Calculated properties

Crystal & Space group & System & Method & Remark & Isotropic ²⁷Al hyperfine coupling a [MHz] & Axial ²⁷Al hyperfine coupling b (A∥ = a + 2b) [MHz] \\
\hline
wurtzite AlN & P63mc & C on N's site next to Li on Al's site, charge -2, spin 1/2, about C3v symmetry, nucleus: Al with 4 N at 1.90 to 1.94 Å, 2.8 Å from the atom with the most spin & DD-PBE0 on HSE06 geometries & the isotropic part lacks core polarization & -8.23 & 0.87 \\
corundum (Al$_2$O$_3$) & - & Ni interstitial ($\mathrm{Ni_{i}}$), charge +2, spin 1, about S6 symmetry, nucleus: Al with 6 O at 1.82 to 1.98 Å and 1 Ni at 2.24 Å, 2.24 Å from the atom with the most spin, mean of 2 alike & r2SCAN on HSE06 geometries & the isotropic part lacks core polarization & -5.20 & 1.08 \\